{"compound": "cubic erbium stannate (Er2Sn2O7)", "space_group": "Fd-3m", "system": "recoil-free γ-ray resonance absorption by tin-119", "method": "DFT-r2SCAN", "isomer shift against CaSnO3 or SnO2 (Sn) [mm/s]": 0.11, "quadrupole splitting (Sn) [mm/s]": -0.87, "field gradient Vzz (Sn) [×10²¹ V/m²]": 10.5, "field gradient's asymmetry (Sn)": 0.00}